Computed values

AM05 predicts that VZrC2 [#187] has a density of states within about 0.2 eV of the Fermi level of 0.346 states/eV per atom and a mean Fermi velocity of 4.148 10⁵ m/s.
GGA-PBEsol predicts that Nb2ZrC [#194] has a density of states within about 0.2 eV of the Fermi level of 1.010 states/eV per atom.
GGA-PBE predicts that MoB2 [#194] has a density of states within about 0.2 eV of the Fermi level of 0.210 states/eV per atom.
AM05 gives tetragonal HfH2 a density of states within about 0.2 eV of the Fermi level of 0.169 states/eV per atom.
MS2 predicts that WSi [#221] has a density of states within about 0.2 eV of the Fermi level of 1.082 states/eV per atom and a mean Fermi velocity of 4.696 10⁵ m/s.
GGA-PBE predicts that NiRuCu2 [#139] has a density of states within about 0.2 eV of the Fermi level of 1.172 states/eV per atom, a mean Fermi velocity of 1.947 10⁵ m/s, a spin polarisation near the Fermi level of -54.47 % and a largest spin moment on one atom of 1.134 μB.
LDA predicts that AgIn [#164] (remark: doubtful) has a density of states within about 0.2 eV of the Fermi level of 0.296 states/eV per atom and a mean Fermi velocity of 10.31 10⁵ m/s.
WC predicts that LiPt2 [#227] (remark: doubtful) has a density of states within about 0.2 eV of the Fermi level of 0.387 states/eV per atom.